| compound | space group | theory | DOS at EF [per eV per atom] |
|---|---|---|---|
| TaRhSi | P21/m | DFT-r2SCAN | 0.31 |
| tetragonal Ga2LaRu2 | I4/mmm | DFT-r2SCAN | 0.96 |
| cubic Er5Mg24 | I-43m | DFT-r2SCAN | 0.60 |
| Sc2Hf3ZrN6 | C2/m | DFT-r2SCAN | 0.25 |
| tetragonal InPtSc2 | P4/mmm | DFT-r2SCAN | 0.69 |
| Hf2V3Ge4 | P21/c | DFT-r2SCAN | 0.51 |
| L21 GaNi2V | - | DFT-r2SCAN | 0.71 |
| Y2Ru2Sn | Immm | DFT-r2SCAN | 0.67 |
| FePt2Au | R-3m | DFT-r2SCAN | 0.57 |
| cubic Ca3Ir4Si4 | I-43m | DFT-r2SCAN | 0.46 |
| monoclinic Bi3SbY4 | P2/c | r2SCAN+rVV10 | 0.11 |
| Mg6PdAu5 | Immm | DFT-r2SCAN | 0.28 |
| tetragonal GeRh2V | I4/mmm | DFT-r2SCAN | 0.39 |
| hexagonal LaScZn4 | P6/mmm | DFT-r2SCAN | 0.61 |
| orthorhombic Cu5HfPt6 | Cmmm | DFT-r2SCAN | 0.35 |
| cubic Ge13Rh4Tm3 | Pm-3n | DFT-r2SCAN | 0.27 |
| TaNb3V8 | P3m1 | DFT-r2SCAN | 0.85 |
| tetragonal CrO4Pt | I41md | DFT-r2SCAN | 0.31 |
| rhombohedral CaIr9Y2 | R-3m | DFT-r2SCAN | 0.87 |
| Ba3Bi5 | Fdd2 | r2SCAN+rVV10 | 0.38 |
| YPtSi3 | I4mm | DFT-r2SCAN | 0.29 |
| orthorhombic Pd9Si2 | Pnma | DFT-r2SCAN | 0.42 |
| trigonal Cu4Pd7Sn | P-3m1 | DFT-r2SCAN | 0.37 |
| orthorhombic CCr3P | Cmcm | DFT-r2SCAN | 0.23 |
| tetragonal Ag2GeLaSi | I4mm | DFT-r2SCAN | 0.24 |
| orthorhombic BaNiP | Cmce | DFT-r2SCAN | 0.033 |
| tetragonal CaP2Pd2 | P4/mmm | DFT-r2SCAN | 0.32 |
| monoclinic PtRhZn | Pm | DFT-r2SCAN | 0.68 |
| monoclinic AuCa8Rh2 | Cm | DFT-r2SCAN | 0.51 |
| monoclinic Cs3Sc2Te6Th | C2/m | r2SCAN+rVV10 | 0.47 |
| orthorhombic Al6Ga5Y3 | Pmmn | DFT-r2SCAN | 0.20 |
| tetragonal Ge3Ir4La2Sc | P-4m2 | DFT-r2SCAN | 0.50 |